Computed values

LDA run on germanium carbide (GeC) (space group P3m1, #156), at 6 GPa finished: mean electron effective mass = 0.48 m_e
TM run on magnesium cyanamide (MgCN2) (space group R-3m, #166) finished: mean electron effective mass = 0.96 m_e
HLE16 run on BaAl2PbO6 (space group R-3) finished: mean electron effective mass = 0.81 m_e
PBEsol run on Cs3AuGe4 (space group Pmmn, #59) finished: mean electron effective mass = 0.91 m_e